Calculated properties

[r2SCAN+rVV10] bare Si0.5Ge0.5(100) slab with surface dimers buckled in a p(2 × 2) pattern, surface Ge atom (bonded to Si and Ge, and to F and N of the adsorbate; 0.4 Å below the adsorbate-free surface's top heavy atom) beside reacted NF3 (split into FN (on Ge and Si), F (on Si) and F (on Ge)), adsorbed at a surface density of 0.82 × 10¹⁴ per cm² (remark: one random arrangement of the alloy; other products may be lower): germanium–silicon bond length = 2.40 Å, Ge-Ge bond distance = 2.45 Å, interatomic distance of the Ge-F bond (substrate to adsorbate) = 1.75 Å, interatomic distance of the Ge-N bond (substrate to adsorbate) = 1.88 Å